First-principles data

Q: What does r²SCAN+rVV10//rev-vdW-DF2 give for the elementary step Al(CH₃O)I* → AlI* + CH₃O* on the Al-terminated D0₂₃-ZrAl₃(110) slab (remark: this method puts whole depositions too far uphill)?
A: The ΔE of reaction with adsorbates at infinite separation is 0.24 eV.

Q: What does RPBE//r²SCAN+rVV10 give for the reaction O-H* + O-VCl3* → (O)2VCl2* + HCl (later ligand exchange; following O-H* + VCl4 → O-VCl3* + HCl; the grafted V is bonded to one O and one OH of the surface) on a-SiO₂ with 4.1 OH/nm² (slab model with a 1.45 nm² lateral cell) (remark: not checked against measurements; one patch of a glass that a learned potential made)?
A: The ΔE_rxn (separated products) is 0.16 eV, the energy change of reaction up to the adsorbed products is 0.29 eV and the desorption energy of the gas-phase product is -0.14 eV.

Q: What does HSE06-D3(BJ)//r²SCAN+rVV10 give for the reaction Si2H6(g) → SiH3* + SiH3* (dissociative adsorption; SiH3 goes to the In atom and SiH3 to the As atom) at a threefold atom at the trench's edge and the dimer atom that it bears (bare In and bare As) on clean InAs(001)-β2(2×4) (2.96 nm² cell) (remark: not checked against measurements; the path's product lies well above the lowest)?
A: The overall reaction energy, from the separated reactants to the product is -0.12 eV.

Task: estimate the RPBE//rev-vdW-DF2 result for the reaction SiF3CH3* → SiF2CH3* + F* on Ni/Si-terminated NiSi(010) (axes b < a < c) (remark: not checked against measurements).
Answer: ΔE of reaction with adsorbates at infinite separation -0.31 eV

Q: What does rev-vdW-DF2 on r²SCAN+rVV10 geometries give for the reaction Si-N + HBr → Si-Br + H-N of one molecule with one Si-N bond in a-SiBCN containing 8 at.% H (Si₂₈B₂₄N₅₄C₈H₁₀ cell) (at one 1.77 Å bond picked for a low transition state and for a low product, with the attacked Si bonded to 3 N and 1 C, and the leaving N to 1 H, 1 B and 1 Si at angles of 108° and 146° to the bond) (remark: the same calculation in r2SCAN+rVV10 missed its lab check on reaction energies; the glass is a bond-switching model; other bonds change too; this glass's gap and easiest reactions may be those of defects; the molecule splits at another bond first)?
A: The energy of the product minus that of the free molecule plus the empty glass is -1.19 eV.

Q: What does r²SCAN+rVV10 give for the etch step (*N)2SiF2 + HCl(g) + H2O(g) → (*N)SiClF2 + *NH + H2O(g) (HCl breaking the Si-N back bond, with H2O as the proton's relay; once the site has reacted with 1 HF; the site also has a dative bond to *NH2) on β-Si3N4(0001) with 6.0 NH2 and 6.0 NH per nm² (1.50 nm² cell) (remark: not checked against measurements)?
A: The ΔE_rxn with reactants and products at infinite separation is -0.10 eV.

Task: estimate the rev-vdW-DF2 result for the reaction RuF5* → RuF4* + F* on Al-terminated RuAl(100) precovered with 11.2 F per nm² (1.07 nm² cell) (remark: this method puts whole depositions too far uphill; the surface itself rearranges; the layer rearranges into a higher form than its reference, and a lower one may exist).
Answer: ΔE of reaction with adsorbates at infinite separation -1.28 eV

Task: estimate the r²SCAN+rVV10//rev-vdW-DF2 result for CH₂CHCH₂(ads) → CH₂CHCH(ads) + H(ads) on RhSi(011) (MnP structure, b < a < c), Si termination, Si precoverage 10.1 nm⁻² (slab area 1.58 × 10⁻¹⁴ cm² per cell) (remark: not checked against measurements; the surface itself rearranges; an adsorbed state may be short-lived; the search may have missed a lower arrangement of the layer).
Answer: ΔE of reaction with adsorbates at infinite separation -0.31 eV

Task: estimate the HSE06-D3(BJ)//r²SCAN+rVV10 result for the reaction Ga(CH3)3(g) + NH2* → NH(Ga(CH3)2)* + CH4(g) (exchange with a surface group; the two bonds swap partners) at a surface Al atom on otherwise clean AlN(101̄0) surface (H on an adjacent N, 1.23 nm² surface cell) (remark: not checked against measurements; other bonds change too; the reference surface relaxed to a lower form; the surface rearranged as it relaxed).
Answer: energy of the separated products relative to the separated reactants -1.81 eV and reaction energy ΔE, separated reactants → adsorbed products (before desorption) -1.53 eV

Task: estimate the r²SCAN+rVV10 result for the reaction Ga-O + H2 → Ga-H + H-O of one molecule with one Ga-O bond in vitreous Ga₂O₃ (single 1.79 Å bond picked for low TS energy, attacked Ga 4-fold coordinated by O, leaving O 2-fold coordinated by Ga, bond angle at that O 103°) (remark: this method missed its lab check on reaction energies; a learned potential made the glass; other bonds change too; the search is unsure in glasses with a metal; reducing the cations instead may be far more favourable; includes a lasting rearrangement of the glass).
Answer: energy of the product minus that of the free molecule plus the empty glass -0.29 eV

Task: estimate the r²SCAN on r²SCAN+rVV10 geometries result for the reaction S-S + HBr → S-Br + H-S of one molecule with one S-S bond in vitreous GeS₂ (one 2.05 Å S–S bond picked for a low transition state, attacked S bonded to 1 S and 1 Ge, leaving S bonded to 1 S and 1 Ge at 101° to the bond) (remark: the same calculation in r2SCAN+rVV10 missed its lab check on reaction energies; a learned potential made the glass).
Answer: energy of the product minus that of the free molecule plus the empty glass 0.05 eV

Q: What does rev-vdW-DF2 give for W–ring bond cleavage in W(cyclo[CCHCHCHCHCH])(C₆H₆)* on W(110) to give adsorbed W(C₆H₆) and adsorbed cyclo[CCHCHCHCHCH] (remark: this method puts whole depositions too far uphill; an adsorbate's ring lies on the surface, and has nearly left its metal)?
A: The ΔE of reaction with adsorbates at infinite separation is 0.29 eV.

Q: What does rev-vdW-DF2 give for the Ni(CH₂CHCH)_ads → Ni_ads + CH₂CHCH_ads step on the Al-terminated Ni₂Al₃(101̄1) surface (remark: this method puts whole depositions too far uphill)?
A: The ΔE of reaction with adsorbates at infinite separation is 0.16 eV.

Task: estimate the r²SCAN+rVV10 result for the reaction Ga(CH3)3(g) + H* → Ga(CH3)2* + CH4(g) (exchange with a surface group; the molecule's C atom bonds to the surface group's H atom, and the rest of the molecule stays on the surface) at a surface P atom on H-covered 2×2 GaP(001) surface (each dimer carrying one hydrogen atom, supercell area 1.18 nm²) (remark: not checked against measurements).
Answer: energy of the separated products relative to the separated reactants -0.99 eV, ΔE_rxn from the separated reactants to the separated products, at the most favourable site found -1.37 eV and reaction energy ΔE, separated reactants → adsorbed products (before desorption) -1.20 eV

Q: What does optB88-vdW//rev-vdW-DF2 give for conversion of the ring species cyclo[CCHCHCH(O)CHCH]* to cyclo[CCCHCH(O)CHCH]* with release of H* onto Ir(100) (remark: not checked against measurements)?
A: The ΔE of reaction with adsorbates at infinite separation is 0.02 eV.

Q: What does rev-vdW-DF2 on r²SCAN+rVV10 geometries give for the reaction Zn-O + HCl → Zn-Cl + H-O of one molecule with one Zn-O bond in vitreous ZnSnO₃ (single representative site, bond length 2.1 Å, nearest neighbors 6 O for the attacked Zn and 3 Zn and 1 Sn for the leaving O, whose other bonds lie at 89°, 107° and 148° to the breaking bond) (remark: the same calculation in r2SCAN+rVV10 missed its lab check on reaction energies; a learned potential made the glass; other bonds change too; the search is unsure in glasses with a metal; the molecule falls apart with no barrier; the energy may include a settling of the glass)?
A: The energy of the product minus that of the free molecule plus the empty glass is 1.30 eV.